Computed values

zinc-blende ZnS(110) with 1 ML of H2S (one per surface Zn), one-third dissociated into SH and H, band of the antisymmetric deformation of CH3 bonded to Si (6 modes per cell) at the reacting site after the step S-H* + SiMe3(NMe2) → S-SiMe3* + HNMe2, 1.2 nm² supercell by rev-vdW-DF2 (remark: the product may have lower forms) → harmonic wavenumber (intensity-weighted mean) 1400 cm-1
amorphous In-Ga-Zn oxide (In:Ga:Zn = 3:1:1), Zn atom (bonded to 4 O; 2.57 Å from the defect) at an O vacancy (charge +2; the missing O was bonded to 2 In and 2 Zn; nearest metals In at 2.0 Å, In at 2.2 Å, Zn at 2.6 Å, Zn at 2.9 Å and Zn at 3.1 Å) by HSE06 on r²SCAN geometries (remark: such values missed their lab check; a learned potential made the glass; includes a lasting rearrangement of the glass) → quadrupole coupling C_Q of ⁶⁷Zn 28.1 MHz
PCl3/m-HfO2(-111) (clean surface), adsorbed without dissociation, 0.76/nm² by r²SCAN+rVV10 (remark: at best metastable, as a reacted form is lower in r2SCAN+rVV10) → net Bader charge on the adsorbate 0.01 e, vacuum level shift on adsorption 1.26 eV
rearranged form of bare monoclinic ZrO2(001), after replacing 8.4 O per nm² by S, reaction O(surface) + H2S(g) → S(surface) + H2O(g), surface unit cell of 1.07 nm² by HSE06//r²SCAN+rVV10 (remark: not checked against measurements; a rebuilt layer, which a real surface needn't reach) → mean reaction energy (from zero up to this coverage) 0.23 eV, mean reaction energy (from 5.6 per nm² up to this coverage) 0.73 eV
a-SiO2, surface OH number density = 4.1 per nm², etch step (*O)Si(OH)3 + H2O(g) + H2O(g) → *OH + H2O(g) + Si(OH)4(g) (H2O breaking the last Si-O back bond, with a second H2O as the proton's relay; once the site has reacted with 1 H2O), Si site with initial Si–O bond lengths of 1.61, 1.62, 1.63 and 1.64 Å, cell area 1.45 nm² by transition-state theory on ωB97M-V//r²SCAN+rVV10 (remark: r2SCAN+rVV10 missed its lab check on barriers; a higher saddle may lie on the way; one patch of a glass that a learned potential made; one site of one small amorphous model; the products lie above the transition state; the surface is metastable, as it has a lower form) → log10 of the rate constant of crossing the barrier in s⁻¹ (from the adsorbed state, 25 °C) -18.0, log10 of the rate constant of crossing the barrier in s⁻¹ (from the adsorbed state, 250 °C) -5.4, log10 of the rate constant of crossing the barrier in s⁻¹ (from the adsorbed state, 600 °C) 1.2
cod adsorbed on Rh(100), cod: 1,5-cyclooctadiene by rev-vdW-DF2 (remark: this method missed its lab check on binding energies) → harmonic free energy of adsorption at 10 Pa (200 °C) -1.05 eV, harmonic free energy of adsorption at 10 Pa (300 °C) -0.76 eV, harmonic free energy of adsorption at 10 Pa (400 °C) -0.48 eV
Al(C2H5)3 adsorbed on Al-terminated Al3Ti(110) precovered with 17.9 Ti per nm², 1.4 nm² cell by rev-vdW-DF2 (remark: the program warned about an electronic state; an adsorbed state may be short-lived; it may split as it lands) → shortest bond from adsorbate Al to surface Ti 2.71 Å, shortest bond from adsorbate C to surface Ti 2.24 Å, shortest bond from adsorbate H to surface Ti 2.03 Å, longest Al-C bond length within the adsorbate 2.30 Å, longest C-C bond length within the adsorbate 1.54 Å, C-H bond length within the adsorbate 1.15 Å
sinoite (Si2N2O), (F_{O}–F_{O}) defect complex, charge -1, spin 1/2, about Cs symmetry, nucleus: F with 2 Si at 1.91 to 1.92 Å, part of the defect, 1.91 Å from the atom with the most spin by HSE06 (remark: this charge is never the stable one; in a test radical the isotropic part was over 25% off the all-electron value) → isotropic ¹⁹F hyperfine coupling a 468 MHz, axial ¹⁹F hyperfine coupling b (A∥ = a + 2b) 145 MHz
anatase (TiO2), N_{O}, net spin moment: 1 μB for charge 0, 0 μB for charge -1 by r2SCAN (remark: one charge is never the lowest (negative U); the host also self-traps holes; from an extrapolated curve; such barriers missed their lab check, and real ones can be far lower) → classical capture barrier from the configuration-coordinate curves (hole capture at charge -1) 0.00 eV
amorphous In-Zn oxide (In:Zn = 2:1), In atom (bonded to 5 O; 3.51 Å from the defect) at interstitial H (charge +1; as a hydroxyl; nearest metals In at 2.7 Å, In at 2.8 Å, Zn at 2.8 Å, In at 2.9 Å and In at 3.1 Å) by HSE06 on r²SCAN geometries (remark: such values missed their lab check, which had only other elements; a learned potential made the glass) → quadrupole coupling C_Q of ¹¹⁵In -128 MHz
HfSiO4 in No. 141, (Ti_{Hf}–F_{O}) defect complex, charge -1, spin 1, about Cs symmetry, nucleus: F with 1 Si at 1.65 Å and 1 Hf at 2.24 Å, part of the defect, 2.75 Å from the atom with the most spin by r²SCAN on HSE06 geometries → net spin on the atom (in its Voronoi cell) 0.035 electrons
wurtzite GaN in No. 186, (Li_{Ga}–B_{Ga}) defect complex, charge -1, spin 1/2, about C1 symmetry, nucleus: N with 1 B at 1.61 Å and 2 Ga at 2.01 to 2.02 Å, with the most spin by HSE06 → principal ¹⁴N hyperfine value (smallest in size) -4.46 MHz, principal ¹⁴N hyperfine value (middle in size) -5.45 MHz, principal ¹⁴N hyperfine value (largest in size) 109 MHz, core-polarization part of the isotropic ¹⁴N hyperfine coupling -38.7 MHz
reaction Mo(CH2CHCH2)Cp(CO)2* → Mo(CH2CHCH2)Cp(CO)* + CO* on Mo(321) precovered with 1.8 (Cp) per nm², 1.67 nm² surface supercell by harmonic transition-state theory on rev-vdW-DF2 (remark: this method missed its lab check on clean surfaces' barriers; an adsorbate's ring lies on the surface, and has nearly left its metal; it may split as it lands; may be too fast, as any rise to the separated fragments isn't counted) → log10 of the forward rate constant in s⁻¹ (200 °C) 8.2, log10 of the forward rate constant in s⁻¹ (300 °C) 9.1, log10 of the forward rate constant in s⁻¹ (400 °C) 9.8
reaction Ru(C6H6)(chd)* → Ru(cyclo[CH2CHCHCHCHCH])(C6H6)* + H* on Ru(10-15) precovered with 5.9 NH per nm², 1.69 nm² cell, chd: 1,3-cyclohexadiene by r²SCAN+rVV10//rev-vdW-DF2 (remark: the same calculation in rev-vdW-DF2 missed its lab check on clean surfaces' barriers; the layer rearranges into a higher form than its reference, and a lower one may exist; the barrier may be far too high, as the path may not begin at the reactant's lowest pose; the search may have missed a lower arrangement of the layer; DFT didn't follow the whole path) → activation barrier from the adsorbed reactant 0.89 eV
ferroelectric NbLiO3, Rh_{Nb}, optimal growth conditions for doping, Rh at -0.69 eV and Nb at -7.72 eV on a chemical-potential scale where the pure elements are 0 by r²SCAN with HSE06 band edges (remark: a lower state may be missing; not checked against measurements) → formation energy with Fermi level at valence band top (charge -3) 11.11 eV
the reaction SiICH3* → CH3* + SiI* on Si-terminated C49-TiSi2(021) (axes a < c < b) by RPBE//rev-vdW-DF2 (remark: not checked against measurements) → reaction energy (each species adsorbed separately) -0.36 eV
amorphous Ga-Zn oxide (Ga:Zn = 2:1), O atom (bonded to 3 Ga and 1 Zn; 3.43 Å from the defect) at an O vacancy holding two H (charge +2; as one H on metal and a hydroxyl; the missing O was bonded to 2 Ga and 1 Zn; nearest metals Ga at 1.8 Å, Ga at 1.9 Å, Zn at 3.2 Å, Ga at 3.4 Å and Ga at 3.5 Å) by r2SCAN (remark: not checked against measurements; a learned potential made the glass; without the cell's charged background, about 0.2 eV higher per unit of positive charge; with the core hole its sign may differ) → initial-state O 1s binding-energy shift (relative to its element's mean in the defect-free film) 0.87 eV, initial-state O 1s binding-energy shift (relative to the same atom without the defect) 0.16 eV
added helium atom in amorphous Ti42Si8N50, in one cell, at the most stable site, with nearby atoms Ti 2.34, N 2.52, N 2.80 Å away by r2SCAN (remark: a most stable site has a host atom moved to another place, and a lower one may have been missed; a learned potential made the glass) → vibrational frequency of He in the fixed host (lowest of three modes) 65 cm⁻¹, vibrational frequency of He in the fixed host (middle of three modes) 208 cm⁻¹, vibrational frequency of He in the fixed host (highest of three modes) 385 cm⁻¹
an N dangling bond (backed by three Ga) with added F near the interface of Al2SiO5 on GaN(0001), 1.2 Å into the GaN from interface 2, the N face, (000-1), of GaN against Al2SiO5 by TASK (remark: one site in one model; one charge is only metastable; a lower structure may be missing; the passivant doesn't stay bonded at the defect; the defect moves or rebonds away from this site; its depth differs with its charge; the same calculation in HSE06 missed its lab check) → transition level above valence band of GaN (0/-1) -0.67 eV
the aqueous cleavage of the Ge-O bond of GeCl(OH)2-OGeH3 (a cluster model of GeO2) by H3PO4, 3 further explicit waters, etchant at 1 mol/L, associative path by B3LYP-D4/C-PCM (remark: this method missed its lab check) → Gibbs energy rise at 25 °C (between the two points that set ωB97M-V's barrier) 23.9 kJ/mol
beta-Si3N4 in No. 176, (P_{Si}–Mg_{Si}) defect complex, charge 0, spin 1/2, about C1 symmetry, nucleus: N with 3 Si at 1.73 to 1.75 Å, 2.75 Å from the atom with the most spin by PBEsol on HSE06 geometries → isotropic ¹⁴N hyperfine coupling a 1.94 MHz, axial ¹⁴N hyperfine coupling b (A∥ = a + 2b) 2.00 MHz, quadrupole coupling eQVzz/h of ¹⁴N -2.06 MHz, net spin on the atom (in its Voronoi cell) 0.035 electrons
[Zr(OH)2(H2O)6]²⁺ + C6H6O3 = [Zr(C6H5O3)(OH)(H2O)4]²⁺ + 3 H2O (aqueous), ligand, in any protonation state: maltolate by r²SCAN-D4/SMD//B3LYP-D4 with no outer waters (remark: not checked against measurements, and ωB97M-V/SMD's mean absolute error on binding constants is 9.3 log units) → log10 of the equilibrium constant at 25 °C 11.1
an extra Zn atom in amorphous Nb2O5, Fermi level at mid-gap by PBEsol on r²SCAN geometries (remark: not checked against measurements; a learned potential made the glass) → most stable charge state 2 e
Ag substituted for Cu at the (211) twin boundary of θ-phase CuAl2, solute on the Cu site 2.8 Å away from the interface plane, boundary area of 0.74 nm² per solute atom by r2SCAN (remark: not checked against measurements) → segregation energy from a substitutional site in bulk CuAl2 (negative if bound) 0.06 eV
gaseous MoO2Cl(OtBu), name: (tert-butoxo)chlorodioxomolybdenum by G0W0@ωB97X-D3(BJ)//ωB97X-D3(BJ) (remark: not checked against measurements) → binding energy of occupied level 19 (counted from the highest, with levels of like energy grouped) 24.7 eV, binding energy of occupied level 20 (counted from the highest, with levels of like energy grouped) 25.6 eV, binding energy of occupied level 21 (counted from the highest, with levels of like energy grouped) 28.3 eV, binding energy of occupied level 22 (counted from the highest, with levels of like energy grouped) 31.1 eV
YCoSi2 in Cmcm, (010) top surface, current along [001], single crystal with fully diffuse surfaces by r²SCAN + a Boltzmann size-effect model (remark: not checked against measurements; its bulk resistivity comes from a calculation that missed its lab check) → square-wire resistivity at 295 K (5 nm wide) 26.2 μΩ cm, square-wire resistivity at 295 K (10 nm wide) 21.0 μΩ cm, square-wire resistivity at 295 K (20 nm wide) 18.3 μΩ cm
bare MgO(100), ordered monolayer of the phosphonic acid C8H19O3P (R-PO(OH)2 → RPO3H* + H*, R = octyl, H* on a surface anion), 3.79 molecules per nm², 1 per cell by rev-vdW-DF2 (remark: not checked against measurements) → reaction energy per molecule (from the uncoated surface and the gas, negative if favourable) -2.78 eV, reaction energy per area (from the uncoated surface and the gas, negative if favourable) -10.5 eV/nm²
P42/nmc tetragonal ZrO2 containing 6.25% silicon and 6.25% tin on the metal sites, no applied stress, one SQS realization with cell contents Zr28Si2Sn2O64 by HSE06 on r²SCAN+rVV10 geometries (remark: not checked against measurements) → calculated band gap (counting any defect levels) 5.2 eV
Re single atom on defective free-standing 1H-MoTe2 monolayer with one missing Mo atom, relaxed adsorption geometry by r²SCAN+rVV10 (remark: this method missed its lab check) → distance from the sheet's mid-plane 1.44 Å
a Si dangling bond (backed by two Si and one O) near the interface of SiO2 on Si(001), 1.2 Å into the Si from interface 1, total charge 0, reaction: Si-F + H2O → Si-OH + HF by HISS (remark: one path at one site in one model; an end point may not be fully relaxed; not checked against measurements) → forward barrier 1.68 eV, reverse barrier 1.21 eV, reaction energy (final less initial state) 0.47 eV
uncovered (111) face of copper, Ga atom (bonded to 3 Cu of the surface) of reacted GaI3 (split into GaI (on Cu) and 2 × I (on Cu)), coverage = 1.14/nm2 by r²SCAN ΔSCF on r²SCAN+rVV10 geometries (remark: not checked against measurements; other products may be lower) → core-level Ga 2p3/2 binding-energy shift (relative to Ga bonded to 3 I in gaseous GaI3, after adding the adsorbate-free surface's work function) -3.75 eV, initial-state part of the Ga 2p3/2 shift (relative to Ga bonded to 3 I in gaseous GaI3, after adding the adsorbate-free surface's work function) -1.03 eV, final-state (screening) part of the Ga 2p3/2 shift (relative to Ga bonded to 3 I in gaseous GaI3, after adding the adsorbate-free surface's work function) -2.72 eV
Ru(EtCp)2 adsorbed on Al-terminated RuAl(100) precovered with 1.9 (EtCp) per nm², 1.61 nm² surface supercell by optB88-vdW//rev-vdW-DF2 (remark: the same calculation in rev-vdW-DF2 missed its lab check on clean surfaces; the layer has a lower arrangement that the search missed) → adsorption energy (negative if bound) -1.16 eV, change in adsorption energy from the clean surface (positive if weaker) -0.29 eV